First-principles data

YPd5P2 in Immm was studied in DFT (r2SCAN), where its ħω_p equals 3.37 eV, its root-mean-square Fermi velocity equals 3.78 ×10⁵ m/s, its product of electrical resistivity ρ and carrier mean free path λ equals 17.6 ×10⁻¹⁶ Ω m², its smallest intraband plasma frequency equals 3.02 eV, its Drude plasma energy (maximum over directions) equals 3.68 eV and its electrical resistivity times electron mean free path (ρ·λ) for transport along the best axis equals 16.1 ×10⁻¹⁶ Ω m².